- silicon nitride wet-etch step in which aqueous HF with H3PO4 breaks the Si-N bond of the model cluster Si(OH)3-N(SiH3)2, reactants plus 3 explicit H2O, preformed etchant complex conc. 1 M, associative mechanism: r²SCAN-D4/SMD//B3LYP-D4 (remark: this method missed its lab check) relative Gibbs energy of the pre-reactive complex (25 °C, separated reactants as zero) 9.9 kJ/mol, activation free energy from the separated reactants to the first transition state (Si–F bond formation) at 25 °C 51.1 kJ/mol, ΔG of the first intermediate (adduct) vs. separated reactants at 25 °C 29.5 kJ/mol, Gibbs free energy of TS2 (2 H transfers) relative to the separated reactants at 25 °C 25.4 kJ/mol, relative free energy at 25 °C of the adduct formed as the second intermediate, with the sum of the isolated reactants set to zero 20.1 kJ/mol, Gibbs energy ΔG of transition state 3 (hydrogen transfer step) with respect to infinitely separated reactants at 25 °C 37.7 kJ/mol
- gaseous TaCl3(NMe2), name: trichloro(dimethylamido)tantalum: ωB97M-V without VV10//ωB97X-D3(BJ) (remark: not checked against measurements) static electronic polarizability (αxx + αyy + αzz)/3 18.0 Å3
- amorphous Al2O3 with 7.2 OH per nm², reaction MoCl5 → MoCl4* + Cl* at a full inhibitor layer of hexafluoroacetylacetone (enol) (bound by Hhfac + OH* → C5HO2F6* + H2O; 2.7 per nm²), less one molecule per cell,, 1.11 nm² cell: r²SCAN+rVV10 (remark: not checked against measurements; one patch of a glass that a learned potential made; the slab has a lower form) transition-state level, with the zero of energy at the separated reactants -0.46 eV, activation barrier relative to the adsorbed state 0.55 eV, ΔE‡ shift of the TS level by the inhibitor (inhibited − uninhibited, best site on each) 1.30 eV
- COOH* → CO2* + H* on the Si-terminated NiSi2(111) surface: rev-vdW-DF2 (remark: this method missed its lab check) ETS − EIS, with the adsorbed reactant as initial state 0.79 eV
- adsorbed SiF2 on unpassivated Ge(100) with a p(2×2) buckled-dimer reconstruction, intact molecule, surface coverage 0.78 nm^-2: r²SCAN+rVV10 (remark: this method missed its lab check) adsorbate binding energy Eb (more negative = stronger binding) -2.03 eV
- a free-standing (100) film of 6 cation layers cut from antipolar orthorhombic (Pbca) ZrO2, indexed on a 10.1 × 5.3 × 5.1 Å cell, with 1 × (O replaced by NH) on each face per 27 Å² cell: HSE06 on r²SCAN+rVV10 geometries (remark: this method missed its lab check; sensitive to the arrangement of H; the k-mesh can miss a band edge) average bulk-referenced IP of the two surfaces 7.68 eV
- the reaction 4 AlH3(N(CH3)3)(g) + RuOF4(g) → Ru(s) + 4 AlF(g) + 4 N(CH3)3(g) + 5 H2(g) + H2O(g): ωB97M(2) with measured sublimation enthalpies (remark: the same calculation in ωB97M-V missed its lab check) reaction enthalpy at 298 K -4.94 eV
- one K atom on a substrate-free 1T-HfSe2 single layer with an isolated Se vacancy in the upper atomic plane of Se: rev-vdW-DF2 on r²SCAN+rVV10 geometries (remark: the same calculation in r2SCAN+rVV10 missed its lab check; may not be converged) energy of the transition state for crossing the sheet, with the free atom as zero 2.29 eV, energy relative to an adatom on the pristine sheet at the transition state for passing through 4.79 eV
- anosovite-type tantalum(V) nitride, Cr replacing Ta, site 8f (6 N, ⟨d⟩ = 2.09 Å), Δμ(Cr) = -0.73 eV, Δμ(Ta) = -1.68 eV: r²SCAN with HSE06 band edges (remark: not checked against measurements) formation energy (charge +1, Fermi level at VBM) 2.02 eV, formation energy (charge 0, Fermi level at VBM) 2.79 eV, formation energy (charge -1, Fermi level at VBM) 3.78 eV, formation energy (charge -2, Fermi level at VBM) 5.07 eV, defect formation energy at mid-gap 2.64 eV
- gas-phase reaction Cu(guan) → Cu + guan, guan: N,N'-diisopropyl-2-dimethylamidoguanidinato: a collision-limit estimate on ωB97M-V//PBE0-D3(BJ) (remark: not checked against measurements) upper bound on log10(k∞/s⁻¹) at 200 °C -12.1, upper bound on log10(k∞/s⁻¹) at 300 °C -7.1, upper bound on log10(k∞/s⁻¹) at 400 °C -3.5
- Pt (platinum) (Fm-3m, No. 225), Pt-site Ga at the (111) ISF: RPBE on r²SCAN geometries (remark: not checked against measurements) E_seg at the site nearest the fault plane, negative for binding -0.020 eV, E_seg at the most stable site near the fault, negative for binding -0.034 eV
- monoclinic HfO2 (P21/c), interstitial C, net spin 0 μB at charge +2 and 1 μB at charge +1: r²SCAN + one-dimensional multiphonon theory with HSE06 coupling (remark: the host also self-traps holes; depends on where the coupling is taken; such values missed their lab check badly, and real capture can be far faster) hole trapping cross-section at 300 K, direct multiphonon mechanism, trap charge +1 before capture 1.9e-19 cm²
- clean TiN(100) surface, MoCl5 adsorbed on a full inhibitor layer of trichloro(propyl)silane (bound by Si(nPr)Cl3 → SiC3H7Cl2* + Cl*; 1.7 per nm²), 1.78 nm² surface unit cell: transition-state theory on r²SCAN+rVV10 (remark: not checked against measurements; with estimated vibrations) log10(ν_des / s⁻¹) for desorption of the intact molecule at 400 °C 19.3
- clean W(110), C atom (bonded to H and 2 C, and to 2 W of the surface; C-C 1.46 to 1.47 Å, C-surface W 2.43 to 2.45 Å; one of 2 alike) of intact adsorbed PhSH, adsorption density 0.88 nm⁻²: RPBE ΔSCF on r²SCAN+rVV10 geometries (remark: its lab check passed, but had no case like this; at best metastable, as a reacted form is lower) carbon 1s electron binding energy below the Fermi level after calibration against a single experimental peak 284.74 eV
- NO adsorbed on Al/Ir-terminated IrAl(110), 1.02 nm² surface supercell: RPBE//rev-vdW-DF2 (remark: not checked against measurements; lies above a mixture of thinner and denser layers in rev-vdW-DF2) average adsorption energy per adsorbate at a coverage of 8.8 nm⁻² (negative if bound) -0.93 eV
- O interstitial in 1:1:4 (In:Ga:Zn) amorphous In-Ga-Zn oxide, at a site where it rests at charge 0 as a peroxide ion, with O bonded to Ga at 1.87 Å, Zn at 2.01 Å, and O bonded to In at 2.10 Å, Ga at 2.16 Å: r2SCAN (remark: a learned potential made the glass; not checked against measurements, and a related check on crystals missed; the RPA puts such levels lower in energy; one site in one model; includes a lasting rearrangement of the glass; the holes would rather be in the valence band) transition level ε(0/2−) measured down from the CBM 1.41 eV
- amorphous InGaZnO_x (In/Ga/Zn molar ratio 3/1/2), O atom (neighbours Ga at 1.86 Å (which has 5 O), Zn at 1.98 Å (4 O), Zn at 2.16 Å (5 O), In at 2.21 Å (5 O)), quenched, defect-free, sample ID 2, 1 eV broadening applied, energy calibrant: measured ZnO peak: r²SCAN with a full core hole (remark: not checked against measurements; a learned potential made the glass) O K-edge absorption cross section at the 1st of 4 peaks 1.22 Mb, X-ray absorption cross-section σ at the 2nd of 4 O K-edge peaks 0.71 Mb, absolute height of the 3rd of 4 oxygen K-edge absorption peaks 0.77 Mb, cross section at the 4th of 4 maxima in the O K-edge XANES 0.35 Mb
- am-Ga2O3, Ga atom (neighbours O at 1.81, 1.85, 1.88 and 1.89 Å; nearest metal Ga at 3.00 Å; 2.45 Å from the defect) at an O vacancy (charge +2; the missing O was bonded to 2 Ga; nearest metals Ga at 2.4 Å, Ga at 2.7 Å, Ga at 3.0 Å, Ga at 3.3 Å and Ga at 3.5 Å): LAK on r²SCAN geometries (remark: such values missed their lab check; a learned potential made the glass) ⁷¹Ga quadrupolar coupling constant C_Q -20.8 MHz, quadrupolar asymmetry parameter ηQ 0.46
- α-MoO3(010) following HF adsorption on the bare surface to θ = 1.5 nm⁻², reaction HF(g) → HF(surface, split or whole), surface unit cell of 1.29 nm²: (RPA+rSE)@PBEsol//r²SCAN+rVV10 (remark: not checked against measurements; rSE may overbind here; the slab may be too thin) avg. reaction energy, zero to current coverage -0.36 eV
- decomposition of adsorbed SiCl2N(C(CH3)(NCH3))(CH3) to adsorbed N,N'-dimethylacetamidinate and adsorbed SiCl2 over Si-terminated CoSi2(111), Me-amd: N,N'-dimethylacetamidinate: r²SCAN+rVV10//rev-vdW-DF2 (remark: not checked against measurements) ΔrE for separately adsorbed species 0.25 eV
- am-InGaZnO4, O atom (bonded to 4 In at 2.12 to 2.30 Å), quenched structure 8, no defects: LAK on r²SCAN geometries (remark: such values missed their lab check; a learned potential made the glass) ¹⁷O NMR quadrupolar coupling parameter C_Q -1.16 MHz
- a shorted capacitor of polar (Pca21) Hf0.5Zr0.5O2 (001) between Ti-ended TiN(111) electrodes, 8 cation planes thick, ordered alloy, rock-salt TiN strained to fit the film, abrupt single-domain model, polarization counted from cubic fluorite, polarized from bottom to top, with one O vacancy between cation planes 4 and 5 from the bottom, on a site that is threefold in the bulk, one per 79 Å², neutral cell, planes counted from the interface that the polarization points away from: r²SCAN+rVV10 (remark: not checked against measurements; the film became distorted at an interface) electronic density of states D(EF) in cation layer 1 0.24 per eV per cation, electronic density of states D(EF) in cation layer 2 0.014 per eV per cation, electronic density of states D(EF) in cation layer 3 0.0020 per eV per cation, electronic density of states D(EF) in cation layer 4 0.00047 per eV per cation, electronic density of states D(EF) in cation layer 5 0.0013 per eV per cation, electronic density of states D(EF) in cation layer 6 0.015 per eV per cation
- CF2 adsorbed on α-cristobalite SiO2(101) with 4.9 Si-CH3 per nm², intact molecule, surface coverage 0.61 nm^-2: r²SCAN+rVV10 (remark: at best metastable, as a reacted form is lower in r2SCAN+rVV10) net atoms-in-molecules (Bader) charge on the adsorbate -0.01 e, E_vac(after adsorption) − E_vac(before adsorption) -0.03 eV
- Zn–Pt pair (neutral atoms, isolated), lowest state found, referenced to the free atoms: scalar-relativistic PBE0 (remark: not checked against measurements; lacks spin-orbit coupling, which matters here) pair potential V(r) at r = 1.6 Å 9.278 eV, pair potential V(r) at r = 1.8 Å 2.042 eV, pair potential V(r) at r = 2 Å -0.641 eV, pair potential V(r) at r = 2.2 Å -1.378 eV
- rutile SnO2 (P42/mnm), In on Sn's site next to Sb on Sn's site, charge 0, atom: Sb with 6 O at 1.96 to 2.01 Å, part of the defect: r²SCAN ΔSCF (remark: such values missed their lab check, which had only other elements) Sb 3d binding energy minus that of antimony substituting for tin in charge state +1 -0.50 eV, initial-state contribution to the Sb 3d core-level shift relative to substitutional Sb on the Sn site in charge state +1 -0.52 eV, final-state relaxation contribution to the Sb 3d BE shift (reference: Sb on the Sn sublattice at charge +1) 0.02 eV
- aqueous conversion of [Hg(C3H3O4)(OH)(H2O)2] (distorted seesaw, singlet, ligand bound by 1 carboxyl O, protonated at carboxyl O) to [Hg(C3H3O4)(OH)(H2O)] (T-shaped, singlet, ligand bound by 1 carboxyl O, protonated at carboxyl O), balanced by liquid water; ligand, in any protonation state: malonate: ωB97M-V/SMD//B3LYP-D4 with no outer waters (remark: not checked against measurements) ΔG° at 25 °C -7.1 kJ/mol
- polar orthorhombic (Pca21) ZrO2 with In on 6.25% of the cation sites and Ta on 6.25% of the cation sites, relaxed lattice parameters and positions (zero stress), one Zr28In2Ta2O64 SQS, no configurational averaging: r²SCAN+rVV10 (remark: not checked against measurements) Hill average of the bulk modulus, KH 205 GPa, polycrystalline shear modulus in the Hill approximation 106 GPa
- SiH2I2 on the clean bixbyite Y2O3(111) surface, intact molecule, surface coverage 0.52 nm^-2: RPBE-D3//r²SCAN+rVV10 (remark: not checked against measurements; at best metastable, as a reacted form is lower in r2SCAN+rVV10) adsorbate binding energy Eb (more negative = stronger binding) -0.58 eV
- CCHCH2CHCCH2CH2CO adsorbed on Ir(111): rev-vdW-DF2 (remark: this method missed its lab check) ΔEf (vs. CH4(g), H2O(g), H2(g)) 6.22 eV
- Li/Ga co-substituted wurtzite ZnO with cation-site fractions of 25% Li and 25% Ga, unstressed single-domain crystal, disorder represented by a single Zn24Li12Ga12O48 quasirandom cell: PBEsol (remark: not checked against measurements) elastic stiffness C11 160 GPa, elastic stiffness C12 82 GPa, elastic stiffness C13 73 GPa, elastic stiffness C33 168 GPa, elastic stiffness C44 37 GPa
- NbSi2 (niobium disilicide) (P6222, No. 180), Ge replacing Si: RPBE + defect scattering theory (remark: not checked against measurements) orientationally averaged specific residual resistivity (dilute limit) 0.928 μΩ cm per at.%
- fluorine substituting for oxygen in amorphous indium gallium zinc oxide (In:Ga:Zn = 1:1:2), Q = +1, fluoride ion, CN = 3, r(Zn–F) = 2.12 Å, r(In–F) = 2.21/2.29 Å: r2SCAN (remark: a learned potential made the glass) harmonic wavenumber of the highest localised defect vibration (host immobilised) 321 cm^-1, atoms-in-molecules (AIM) charge on that fluorine atom -0.80 e